{"compound": "α-cristobalite SiO2(101) surface with 4.9 single silanol groups per nm²", "system": "band of the O-H stretch of weakly hydrogen-bonded OH bonded to Si (the 2nd highest in wavenumber of 3 such; one mode per cell) at the reacting site after the step Hf-O-H* + HfCl4 → Hf-O-HfCl3* + HCl (earlier: HfCl4 binds at O-H and loses Cl as HCl, then H2O replaces the grafted group's Cl with OH, releasing HCl (three times)), 1.6 nm² cell", "method": "r2SCAN+rVV10", "remark": "such values missed their lab check in r2SCAN+rVV10; the product may have lower forms", "wave number (harmonic) [1/cm]": 3698, "ω_harm (D in place of H) [1/cm]": 2693}